Calculated properties

Q: What does DFT-HSE06 give for monoclinic K₃Pm₂AcSe₆ in C2/m, no. 12 (remark: 4f levels left out)?
A: The calculated smallest valence-to-conduction band separation at the same k-point is 3.19 eV, the calculated fundamental gap including spin–orbit effects is 2.71 eV and the calculated direct gap E_g,dir with spin-orbit coupling included is 3.13 eV.